Q: What does r2SCAN give for CaBa2C6O6N6 [R-3] (T/K = 300)?
A: The 100 × F_cubic/F_harmonic at classical thermal displacements is 11, the Γ_4ph as a percentage of Γ_total for heat-carrying phonons is 11 and the percentage contribution of tunneling to thermal conductivity is 13.

Q: What does r²SCAN+U give for Ba2V(BO3)2 [C2/m] (at 300 K)?
A: The 100 × F_cubic/F_harmonic at classical thermal displacements is 14, the Γ_4ph as a percentage of Γ_total for heat-carrying phonons is 16 and the percentage contribution of tunneling to thermal conductivity is 9.

Task: estimate the r²SCAN+U+rVV10 result for the nickel hafnium chloride NiHfCl6 [P-31c] (T/K = 300).
Answer: 100 × F_cubic/F_harmonic at classical thermal displacements 19, Γ_4ph as a percentage of Γ_total for heat-carrying phonons 11 and percentage contribution of tunneling to thermal conductivity 5

Q: What does r2SCAN give for the manganese titanium sulfide Mn2TiS4 [C2/m] (T/K = 300)?
A: The 100 × F_cubic/F_harmonic at classical thermal displacements is 20, the Γ_4ph as a percentage of Γ_total for heat-carrying phonons is 12 and the percentage contribution of tunneling to thermal conductivity is 10.

Task: estimate the r²SCAN+rVV10 result for vacancy-ordered double perovskite PdRb2Cl6 (T/K = 300).
Answer: 100 × F_cubic/F_harmonic at classical thermal displacements 20, Γ_4ph as a percentage of Γ_total for heat-carrying phonons 25 and percentage contribution of tunneling to thermal conductivity 12

Q: What does r²SCAN+U give for KVS2O8 [R-3] (T/K = 300)?
A: The 100 × F_cubic/F_harmonic at classical thermal displacements is 14, the Γ_4ph as a percentage of Γ_total for heat-carrying phonons is 18 and the percentage contribution of tunneling to thermal conductivity is 13.

Task: estimate the r2SCAN result for the sodium neodymium oxide NaNdO2 [I4_1/amd] (T/K = 600).
Answer: 100 × F_cubic/F_harmonic at classical thermal displacements 25, Γ_4ph as a percentage of Γ_total for heat-carrying phonons 28 and percentage contribution of tunneling to thermal conductivity 17

Task: estimate the r2SCAN result for Ga3AlN4 [P-43m] (at 600 K).
Answer: 100 × F_cubic/F_harmonic at classical thermal displacements 19, Γ_4ph as a percentage of Γ_total for heat-carrying phonons 7 and percentage contribution of tunneling to thermal conductivity 1